With r²SCAN with HSE06 band edges, we obtain for largely disordered PbTi on amorphous HfO2 with 2 O/nm² between them (remark: a learned potential made the glass; doubtful) a hole barrier of 4.211 eV. Calculations on the Al2O3/Hf3Ni interface with r²SCAN with HSE06 band edges (remark: a learned potential made the glass; doubtful) yield a hole barrier of 4.688 eV. With r²SCAN with HSE06 band edges, we obtain for the Al2O3/crystalline MoWC2 interface, with 2 O/nm² at the interface (remark: a learned potential made the glass; doubtful) a hole barrier of 3.297 eV. Calculations on Mn3W on amorphous Al2O3 with r²SCAN with HSE06 band edges (remark: a learned potential made the glass; doubtful) yield a hole barrier of 4.187 eV. With r²SCAN with HSE06 band edges, we obtain for the ZrO2/crystalline Tc3Ta interface, with 7 O/nm² at the interface (remark: a learned potential made the glass; doubtful) a hole barrier of 3.318 eV. Calculations on the SiO2/CaIn interface with r²SCAN with HSE06 band edges (remark: a learned potential made the glass; doubtful) yield a hole barrier of 6.237 eV. With r²SCAN with hybrid band edges, we obtain for Be0.5Hf0.5O0.91N0.39 in contact with GaN (remark: a learned potential made the glass) a hole barrier of 0.094 eV. Calculations on amorphous Hf0.5Sc0.5O1.07N0.46 on GaN with r²SCAN with hybrid band edges (remark: a learned potential made the glass) yield a hole barrier of -0.235 eV.